Computed values

formula & space group & theory & ΔEf [eV atom⁻¹] \\
\hline
cubic GeTiO4 & No. 216 & GGA-PBE & -2.28 \\